First-principles data

r²SCAN run on Ba2CoPdN (P4/mmm, no. 123) finished: mean density of states in a window of roughly ±0.4 eV centred on E_F = 0.452 states/eV per atom, maximum zone-centre vibrational frequency of the computational cell = 832.8 cm-1
r²SCAN run on ScMg2 (Cmcm, no. 63) finished: cell volume per atom = 22.9 Å³/atom
HSE run on B19 MoRh (Pmma) finished: mean density of states in a window of roughly ±0.2 eV centred on E_F = 0.586 states/eV per atom, mean Fermi speed = 7.009 10⁵ m/s
LDA run on double perovskite Sr2AlTaO6 (Fm-3m, no. 225), -1.2% axial strain in the [001] direction (remark: without LO-TO splitting) finished: highest Γ-point phonon frequency = 891 cm-1
rVV10 run on MoN2F4 (P-1), +1.6% uniaxial strain along [100] finished: net magnetic moment μ = 0.29 μ_B/atom
GGA-PBEsol run on Co2HfSi2 (I4/mmm, no. 139) finished: (ρλ)_c = 8.105 10⁻¹⁶ Ω m²
rVV10 run on NbMo2Se2Te4 (P3m1, no. 156), at 3 GPa finished: mean density of states in a window of roughly ±0.2 eV centred on E_F = 0.465 states/eV per atom
r2SCAN+SOC run on rock salt ScSe (Fm-3m, no. 225) finished: mean density of states in a window of roughly ±0.2 eV centred on E_F = 0.606 states/eV per atom
WC run on CdYAl4 (Immm, no. 71) finished: theoretical band-gap energy = 0.00 eV
HSE run on TiNbC (Cm, no. 8) finished: mean density of states in a window of roughly ±0.4 eV centred on E_F = 0.491 states/eV per atom
r²SCAN run on K4Se3S (P3m1, no. 156) finished: harmonic mean of the directional hole effective masses = 1.010 m_e
evGW0@r2SCAN run on BaFeAsO6 (P312, no. 149) (remark: not the ground state) finished: theoretical band-gap energy = 2.91 eV
HSE12 run on Sc3VRu4 (P4/mmm) finished: theoretical band-gap energy = 0.00 eV
TPSS run on Mg4GeSe5 (I4/m, no. 87), (001) plane strained biaxially by +1.5%, remaining dimensions unchanged finished: energy relative to the unstrained structure = 3.201 meV/atom, average in-plane stress (tensile positive) = 2.215 GPa
r2SCAN+SOC run on Pd5AuIn2 (I4/mmm, no. 139) finished: cell volume per atom = 16.3 Å³/atom
r2SCAN+SOC run on V3PtB4 (Pmmm, no. 47) finished: cell volume per atom = 9.4 Å³/atom